formula; space group; method; remark; K0 [GPa]
C3 N3 Ti5 V1; P3m1; PET-MAD-S 1.6 (machine-learned potential); -; 269
CaZrCo2; P4/mmm; PET-OMat-S (machine-learned potential); -; 83
CuAgCdSnS2Te2; C2; DFT-PBEsol; -; 55
chalcopyrite lithium thioindate; -; PET-OMat-S+D3(BJ) (machine-learned potential); -; 42
Ag1 Pd2 Sb1; Fm-3m; DFT-PBEsol; -; 146
MgCd2Ir9; Imm2; MACE-MPA-0 (machine-learned potential); -; 236
LaEuPd6Au4; Immm; DFT-PBEsol; -; 138
Ni1 Sc3 Zn2; P4/mmm; PET-OMat-S (machine-learned potential); -; 80
BaGeP; P-6m2; DFT-HSE06; -; 45
Au1 Sb1 Sn1; P3m1; HSE12s; -; 54
Ca1 Ge2 Pt1 Zn1; I-4m2; DFT-PBEsol; doubtful: the cell is unstable against strain in DFT; 92
Au2 Ba1 Y1; P4/mmm; DFT-PBEsol; -; 59
PtCu4; I4/m; PET-OMAD-S (machine-learned potential); -; 174
Nb4 Ti1; R-3m; DFT-PBEsol; -; 167
Al2 In1 P2 Sb1; I-4m2; DFT-PBEsol; -; 67
Al3 Ga1 P3 Sb1; R3m; GFN1-xTB (tight binding); -; 71
CaYPt4Zn2; P-6m2; PET-OMat-S (machine-learned potential); -; 82
As2 Ga2 In1 N1; Imm2; DFT-PBEsol; -; 84
KGeSb; P3m1; PET-MAD-S 1.6+D3(BJ) (machine-learned potential); -; 30
Ge4 Pb3 Si1; Amm2; PET-MAD-S 1.6 (machine-learned potential); -; 49
Hg2AlBiO6; R3; DFT-PBEsol; -; 118
Sc3Au2Pt; P4/mmm; SevenNet-0 (machine-learned potential); -; 107
Sr3AsBr3; Pm-3m; DFT-PBEsol; -; 33
Al1 In1 P1 Sb1; P222₁; HSEsol; -; 66